First-principles data

We ran PBEsol on HfZr2Si3N8 [P1] and found that its directional harmonic mean hole mass ⟨1/m_h*⟩⁻¹ is 1.502 mₑ and its mixing enthalpy with respect to R3 Zr3Si3N8 and R3 Hf3Si3N8 is 0.358 meV per atom.
We ran MACE-MPA-0 (machine-learned potential) on antimony replacing silicon (Sb_Si) (site 2 of 2) in V6Ni16Si7 [Fm-3m] (1 in 7) and found that its ΔE_sub is 2.70 eV.
We ran PBE on the (001) surface of Co [Fm-3m] (5.2 Å film) and found that its density of electronic states g(E) within roughly 0.2 eV on either side of the Fermi level is 1.480 states/eV per atom, its spin polarisation near the Fermi level is -79.61 % and its largest single-site spin moment (m_max) is 1.856 μ_B.
When Sc [Fm-3m] is calculated with PBE (remark: doubtful: the k-mesh, or the interpolation on it, may be too coarse), the density of electronic states g(E) within roughly 0.4 eV on either side of the Fermi level is 1.782 states/eV per atom.
We ran r2SCAN on a SrCuP(11-20) slab [P6_3/mmc] (8.3 Å film) (remark: doubtful: it includes the strain energy of another functional's geometry) and found that its surface energy σ is 0.97 J m-2.
We ran r2SCAN on neutral antisite sulfur on the tungsten sublattice (SW) in a sheet of WSSe (36-atom cell) and found that its thickness between the outermost atoms is 3.333 Å, its average displacement of first-nearest-neighbor atoms away from the defect site is 0.076 Å and its displacement d_max of the most displaced host atom is 0.187 Å.
When the (10-10) face of diniobium carbide (Nb2C) [P-3m1] (10.9 Å film) is calculated with PBE, the density of electronic states g(E) within roughly 0.2 eV on either side of the Fermi level is 0.695 states/eV per atom.
When a TaNbW2O8(010) slab [Cmm2] (10.5 Å film) is calculated with PBEsol, the surface energy σ is 1.53 J m-2.
Measurements on Nb2InC (P63/mmc) find a = 3.17, c = 14.37 Å. We ran r2SCAN on niobium indium carbide MAX phase and found that its a is 3.186 Å and its lattice constant c is 14.41 Å.
When CrFeCoZn [F-43m] is calculated with MACE-MPA-0 (machine-learned potential), the V/N is 12.6 Å³ per atom.
When chlorine replacing carbon (ClC) (next to 6 Ta) in Ta3TiC4 [Pm-3m] (1 in 16) is calculated with PBEsol, the density of electronic states g(E) within roughly 0.4 eV on either side of the Fermi level is 0.302 states/eV per atom.
We ran PET-MAD-S 1.6 (machine-learned potential) on BeGeAs2 [R3m] and found that its frequency of the lowest Γ-point optical mode (negative values denote imaginary frequencies) is 74.52 cm⁻¹.
When a FeCoNi(11-20) slab [P3m1] (3.8 Å film) is calculated with PBE, the surface energy σ is 2.27 J m-2.
We ran rev-vdW-DF2 on an atomically thin sheet of MoSSe [P-3m1] (2 layers) and found that its electron affinity χ is 4.80 eV.
We ran PBE+D3(BJ) on a neutral sulfur vacancy (VS) (site 3 of 4) in Hf3ZrS8 [C2/m] (24-atom cell) (remark: doubtful: the moment doesn't fit the electron count, so bands are partly filled on this k-mesh) and found that its total spin magnetic moment of the cell is 1.447 μ_B and its largest single-site spin moment (m_max) is 0.216 μ_B.
When monoclinic sodium hydroxide is calculated with r2SCAN (remark: doubtful), the lattice constant c is 5.726 Å.
We ran Stillinger-Weber (force field) on Zn5Se2Te3 [R3m] and found that its bulk modulus B_0 is 70 GPa.
We ran PBE+D3 on BaSr3O2I4 [Cm] (remark: doubtful) and found that its directional harmonic mean hole mass ⟨1/m_h*⟩⁻¹ is 1.076 mₑ.
We ran r2SCAN on NbAsP [C2/m] and found that its a is 9.175 Å, its unit cell dimension b is 3.374 Å, its lattice constant c is 7.642 Å, its crystallographic density D_x is 6.463 g/cm3, its average nearest-neighbour interatomic distance is 2.494 Å and its lattice angle β of the conventional cell is 120.3 degrees.
When an atomically thin sheet of antimony phosphide (SbP) [Aem2] (4 layers) is calculated with PBE+D3(BJ) (remark: doubtful), the density of electronic states g(E) within roughly 0.2 eV on either side of the Fermi level is 0.119 states/eV per atom.
When an atomically thin sheet of WMo3Se2Te6 is calculated with rVV10, the density of electronic states g(E) within roughly 0.4 eV on either side of the Fermi level is 0.309 states/eV per atom.
We ran PBE on a RhCo(11-20) slab [R-3m] (4.0 Å film) and found that its density of electronic states g(E) within roughly 0.2 eV on either side of the Fermi level is 1.620 states/eV per atom, its spin polarisation near the Fermi level is -33.74 % and its largest single-site spin moment (m_max) is 2.091 μ_B.
We ran WC on an alpha-magnesium bismuthide(11-20) slab [P-3m1] (9.3 Å film) (remark: doubtful: it includes the strain energy of another functional's geometry) and found that its surface energy σ is 0.51 J m-2.
When SrFe2As2 [I4/mmm] is calculated with PBE (remark: doubtful), the density of electronic states g(E) within roughly 0.2 eV on either side of the Fermi level is 0.612 states/eV per atom.